Calculated properties

Formula, Space group, Case, Theory, Theoretical maximum gap around the Fermi energy [eV], Theoretical E_gap (HOMO-LUMO) [eV], M_tot per cell [μB], max. atomic spin moment ms [μB]
NaYIn₂I₆, No. 146, "neutral I vacancy (V_I) (site 1 of 2), 30-atom host supercell", RS-DDH, 1.574, 1.273, 1, 0.140